DFT-PBE gives In2Ga4ScAlO12 (P1) a density of 5.393 g/cm³, a mean distance to the nearest neighbour of 1.937 Å, a lattice constant a of 6.325 Å, a lattice constant b of 6.543 Å, a lattice constant c of 6.886 Å and a mean distance from Al to its 6 nearest neighbours of 1.982 Å. DFT (LDA) predicts that Mg2ZnO3 (P-3m1, no. 164) has a volume of 9.2 Å³ per atom. MACE-MPA-0 (machine-learned potential) gives neutral interstitial Li in diamond cubic silicon (Fd-3m, no. 227) (32-atom supercell, elemental reference states) a defect formation energy of 0.32 eV. PET-OMat-S (machine-learned potential) predicts that IrCoSi2 (P21) has an energy of formation of -0.57 eV per atom. revPBE gives the (11-20) surface plane of ordered Sc0.5Al0.5N (P3m1, no. 156) (t_film = 5.0 Å) (remark: doubtful: it includes the strain energy of another functional's geometry) a surface energy of 1.40 J/m². DFT-HSE06 gives MgCdSSe (R3m, no. 160) a computed smallest direct gap of 2.768 eV. DFT-PBE predicts that a neutral missing Al atom in 2H-aluminum nitride (supercell size: 36 atoms, chemical potential limit: Al-rich) (remark: doubtful: it includes the strain energy of another functional's geometry) has a defect formation energy of 9.11 eV. MACE-MPA-0 (machine-learned potential) predicts that Al5GaN6 (P31m, no. 157) has a shear modulus (Hill average) of 108.3 GPa, a Young's modulus (Hill average) of 270.2 GPa, an elastic constant C11 of 348.9 GPa, an elastic constant C12 of 127.6 GPa, an elastic constant C13 of 84.05 GPa and an elastic constant C33 of 319.3 GPa. DFT-r2SCAN gives ordered Mg0.5Cd0.5S (P3m1, no. 156) a volume of 24.0 Å³ per atom. WC predicts that the (001) surface of Ti (Fm-3m) (8.2 Å film) has a density of states within about 0.2 eV of the Fermi level of 1.678 states/eV per atom. DFT-PBE predicts that a neutral Si-on-C antisite (site 5 of 5) in Si6C5Ge (Cm, no. 8) (24-atom supercell, elemental reference states) has a defect formation energy of 3.01 eV. Stillinger-Weber (force field) predicts that the (11-20) surface plane of ordered CdS0.5Se0.5 (R3m, no. 160) (t_film = 8.6 Å) has a surface energy of 0.84 J/m².